Computed values

amorphous Si0.56Mg0.44O1.56 by r²SCAN with HSE06's shift (remark: a learned potential made the glass) -> computed Eg (Tauc) 5.90 eV, real part of the refractive index at 633 nm 1.585
amorphous Si16Se84 by r²SCAN with HSE06's shift (remark: a learned potential made the glass; this method failed a lab check: Tauc gap, between like materials) -> computed Eg (Tauc) 1.65 eV
amorphous Ca36Al34Si30 oxynitride with 31% N by r²SCAN with HSE06's shift (remark: a learned potential made the glass) -> computed Eg (Tauc) 5.13 eV, real part of the refractive index at 633 nm 1.794
amorphous Si92Ca8 oxynitride with 75% N by r²SCAN with HSE06's shift (remark: a learned potential made the glass) -> computed Eg (Tauc) 4.80 eV, real part of the refractive index at 633 nm 1.922
amorphous Ta0.65Si0.21Hf0.14O2.325 by r²SCAN with HSE06's shift (remark: a learned potential made the glass) -> computed Eg (Tauc) 4.86 eV, real part of the refractive index at 633 nm 1.968
amorphous In0.07Ge0.25Se0.68 by r²SCAN with HSE06's shift (remark: a learned potential made the glass; this method failed a lab check: Tauc gap, between like materials) -> computed Eg (Tauc) 1.55 eV
amorphous silicon aluminum oxynitride (Al/(Si+Al) = 0.48, N/(N+O) = 0.48) by r²SCAN with HSE06's shift (remark: a learned potential made the glass) -> computed Eg (Tauc) 5.06 eV, real part of the refractive index at 633 nm 1.812
amorphous Al0.7Zr0.3O1.65 by r²SCAN with HSE06's shift (remark: a learned potential made the glass) -> computed Eg (Tauc) 5.54 eV, real part of the refractive index at 633 nm 1.845
amorphous Sn0.67Ge0.18Zn0.09Al0.06O1.88 by r²SCAN with HSE06's shift (remark: a learned potential made the glass) -> computed Eg (Tauc) 2.39 eV, real part of the refractive index at 633 nm 2.029
amorphous Si90Ca10 oxynitride with 17% N by r²SCAN with HSE06's shift (remark: a learned potential made the glass) -> computed Eg (Tauc) 6.16 eV, real part of the refractive index at 633 nm 1.593
amorphous Ga0.05Ge0.18Te0.77 by r²SCAN with HSE06's shift (remark: a learned potential made the glass; this method failed a lab check: Tauc gap, between like materials) -> computed Eg (Tauc) 0.502 eV
amorphous Al0.75Y0.25O1.5 by r²SCAN with HSE06's shift (remark: a learned potential made the glass) -> computed Eg (Tauc) 5.90 eV, real part of the refractive index at 633 nm 1.769
amorphous silicon magnesium oxynitride (Mg/(Si+Mg) = 0.16, N/(N+O) = 0.3) by r²SCAN with HSE06's shift (remark: a learned potential made the glass) -> computed Eg (Tauc) 5.52 eV, real part of the refractive index at 633 nm 1.668
amorphous La0.47Ti0.33Al0.2O1.665 by r²SCAN with HSE06's shift (remark: a learned potential made the glass) -> computed Eg (Tauc) 4.70 eV, real part of the refractive index at 633 nm 2.066
amorphous Nb0.7Ti0.16Si0.14O2.35 by r²SCAN with HSE06's shift (remark: a learned potential made the glass) -> computed Eg (Tauc) 4.21 eV, real part of the refractive index at 633 nm 2.075
amorphous Hf0.39Al0.33Y0.28O1.695 by r²SCAN with HSE06's shift (remark: a learned potential made the glass) -> computed Eg (Tauc) 5.68 eV, real part of the refractive index at 633 nm 1.942